Calculated properties

MACE-MPA-0 (machine-learned potential) gives Cr1 Ni2 (Pnma, no. 62) a heat of formation of 0.04 eV atom⁻¹.

SevenNet-l3i5+D3(BJ) (machine-learned potential) gives Ba1 O8 P2 Pb2 (R3m, no. 160) a lowest optical phonon frequency at Γ (imaginary shown as negative) of -80.58 cm^-1.

HSE06 hybrid DFT gives La1 Lu1 Sb2 (P4/mmm, no. 123) an electronic DOS in a window of about ±0.2 eV centered on the Fermi energy of 0.074 states/eV per atom.

PBEsol+DMFT gives C1 O1 V2 (P6$_{3}$/mmc, no. 194) (strained +1.2% in shear between [0001] and [1-100]) a maximum long-time d-shell magnetic moment in the paramagnetic phase of 0.196 Bohr magnetons, a largest instantaneous d-shell magnetic moment of 1.767 Bohr magnetons and a mass enhancement m*/m of 1.335.

r2SCAN meta-GGA gives AuTaBr6 (R-3) (at 4 GPa) (remark: doubtful) a hole effective mass m$_{h}$* harmonically averaged over directions of 0.557 m_0.

mBEEF gives ordered In$_{0.25}$Al$_{0.75}$Sb$_{0.5}$As$_{0.5}$ (R3m, no. 160) ((0001) in-plane biaxial strain of -1.5%) a strain energy per atom of 5.269 meV/atom and an average of the two in-plane principal stresses (tension taken as positive) of -2.025 GPa.

r2SCAN meta-GGA gives ordered Sr$_{2}$Zn$_{0.5}$Cd$_{0.5}$Ge$_{2}$OS$_{6}$ (P-4, no. 81) (remark: doubtful) a hole effective mass m$_{h}$* harmonically averaged over directions of 1.833 m_0.

SevenNet-0 (machine-learned potential) predicts that SmCo2P2 (I4/mmm) (-1.6% uniaxial strain along [001]) has a volume of 14.4 Å^3/atom.

PET-OMAD-S (machine-learned potential) gives ordered Mg$_{2}$Si$_{0.5}$Ge$_{0.5}$O$_{4}$ (F-43m, no. 216) ((001) in-plane biaxial strain of +0.75%) a strain energy per atom of 1.034 meV/atom and an average of the two in-plane principal stresses (tension taken as positive) of 2.252 GPa.

PET-OMat-S (machine-learned potential) gives Au1 Ca2 S6 Sc1 (Fm-3m, no. 225) a heat of formation of -0.80 eV atom⁻¹.

DFT (PBEsol) predicts that ordered RbSbS$_{0.5}$Se$_{1.5}$ (P1, no. 1) has a v$_{t}$ (polycrystal) of 1.245 km/s and a θ$_{D}$ from elastic constants of 127.0 K.

TM predicts that As2 Te5 (C2/m, no. 12) (remark: doubtful: it includes the strain energy of another functional's geometry) has a heat of formation of 0.05 eV atom⁻¹.

r2SCAN meta-GGA gives Ga1 Y4 Zn3 (R-3m, no. 166) ([1-100] axis strained uniaxially by +1.2%) a volume of 22.8 Å^3/atom.

DFT-LDA predicts that Fe2Ir4GaAl (P4/mmm) has a single-crystal elastic constant C13 of 233.9 GPa, a single-crystal elastic constant C33 of 347.5 GPa, a single-crystal elastic constant C44 of 143.3 GPa, a largest local magnetic moment (spin contribution) of 3.019 Bohr magnetons, an orbital moment of the most magnetic element of 0.076 Bohr magnetons and a Poisson's ratio (Voigt–Reuss–Hill average) of 0.338.

DFT (PBEsol) gives FeCo2Pt4Ni (P2/m) (+1% biaxial strain in the (100) plane) an electronic DOS in a window of about ±0.2 eV centered on the Fermi energy of 1.160 states/eV per atom, a spin polarisation near the Fermi level of -58.07 %, a largest local magnetic moment (spin contribution) of 2.894 Bohr magnetons, a strain energy per atom of 3.244 meV/atom and an average of the two in-plane principal stresses (tension taken as positive) of 3.917 GPa.

r2SCAN+D3(BJ) predicts that C$_{5}$H$_{5}$BrNO$_{4}$Re (P-1, no. 2) (at 3 GPa) (remark: without LO-TO splitting) has a maximum zone-center phonon frequency (no LO-TO splitting) of 3368 cm^-1.

r2SCAN+D3(BJ) gives ordered SnS$_{0.2}$Se$_{1.8}$ (P3m1, no. 156) a hole effective mass m$_{h}$* harmonically averaged over directions of 0.587 m_0, an arithmetic mean of the Voigt and Reuss shear moduli of 20.06 GPa, a Young's modulus (Voigt–Reuss–Hill average) of 49.90 GPa, a single-crystal elastic constant C11 of 113.2 GPa and a single-crystal elastic constant C12 of 30.33 GPa.

r2SCAN meta-GGA gives ordered In$_{4}$BiAs$_{0.5}$P$_{1.5}$ (Pm, no. 6) an incompressibility of 54 GPa.

HSE06 hybrid DFT gives CoAu2AgIn2 (R3m) a magnetization M of 0.37 μ_B/atom.

RPA@r2SCAN gives Ag1 Pd2 Zn1 (Fm-3m, no. 225) a heat of formation of -0.34 eV atom⁻¹.

v2-sregTM gives Ir4 Mn5 (I4/mmm, no. 139) (remark: not the ground state; doubtful) an electronic DOS in a window of about ±0.2 eV centered on the Fermi energy of 0.654 states/eV per atom, a spin polarisation near the Fermi level of 45.31 % and a largest local magnetic moment (spin contribution) of 2.724 Bohr magnetons.

HSE06 hybrid DFT predicts that F6 Mn1 Ti1 (Fm-3m, no. 225) (-1.5% (111) biaxial strain, out-of-plane dimension fixed) has a calculated band-gap energy of 3.36 eV.

r2SCAN meta-GGA predicts that MgScNO (Pbcm) (at 3 GPa) has a volume of 12.1 Å^3/atom.

MACE-MPA-0 (machine-learned potential) predicts that Cu1 In1 S1 (Pnma, no. 62) (remark: doubtful: it relaxed to a cell whose proportions differ from the given one's by over 8%) has a volume of 20.0 Å^3/atom.